DFT results

* monoclinic HfO₂, H in an interstitial position, net spin 1 μB at charge 0 and 0 μB at charge -1: HISS (remark: one charge is never the lowest (negative U); such values missed their lab check) vertical photoluminescence energy for electron capture at charge 0 1.15 eV, vertical excitation energy from the defect level to the CBM, initial charge state -1 5.15 eV
* monoclinic Ga₂O₃, C in an interstitial position, net spin 0 μB at charge 0 and 1 μB at charge -1, in a metastable form at charge 0: HSE06 (remark: a lower electronic state was found; the host also self-traps holes; such energies were too low in their lab check) vertical emission energy for recombination of a valence band hole with the defect in charge state -1 1.90 eV
* diamond cubic Si in Fd-3m, substitutional Ga dopant next to C in an interstitial position, net spin 1 μB at charge 0 and 0 μB at charge -1, in a metastable form at charge 0: r²SCAN (remark: such energies were too low in their lab check) vertical photoluminescence energy for electron capture at charge 0 0.23 eV, vertical excitation energy from the defect level to the CBM, initial charge state -1 0.40 eV, vertical emission energy for recombination of a valence band hole with the defect in charge state -1 0.37 eV, E_opt (vertical), hole photoionization to the valence band from charge 0 0.54 eV
* wurtzite AlN, C in an interstitial position, net spin 0 μB at charge +2 and 1 μB at charge +1, in a metastable form at charge +2: HSE06 (remark: such energies were too low in their lab check) vertical photoluminescence energy for electron capture at charge +2 1.99 eV, vertical excitation energy from the defect level to the CBM, initial charge state +1 4.86 eV, vertical emission energy for recombination of a valence band hole with the defect in charge state +1 0.73 eV, E_opt (vertical), hole photoionization to the valence band from charge +2 3.60 eV